Computed values

crystal & symmetry & theory & result \\
\hline
Pd-Cu-Zn compound Pd$_2$CuZn$_5$ & I4/mmm & r2SCAN & average Bader volume per Pd atom 16.9 Å³; average Bader volume per Cu atom 13.3 Å³; average Bader volume per Zn atom 12.3 Å³ \\
NbVCo2Ge2 & Pm & r2SCAN & volume 14.4 Å³/atom \\
bismuth zirconium selenide BiZr$_2$Se$_6$ & C2/m & r²SCAN+rVV10 & imaginary part of the interband dielectric function at 0.5 eV 18; imaginary part of the interband dielectric function at 0.75 eV 12; imaginary part of the interband dielectric function at 1 eV 4.4; imaginary part of the interband dielectric function at 1.25 eV 3.2; imaginary part of the interband dielectric function at 1.5 eV 2.9; imaginary part of the interband dielectric function at 2 eV 13 \\
Sc-Nb compound ScNb$_5$ & Cmmm & r2SCAN & N(E$_F$) 1.45 per eV per atom \\